DFT results

Task: estimate the r²SCAN result for beryllium diiodide (BeI2) [Pna21, #33].
Answer: bulk modulus 13 GPa

Q: What does r²SCAN give for MgInAlS4 [R3m, #160]?
A: The energy of formation is -1.18 eV/atom.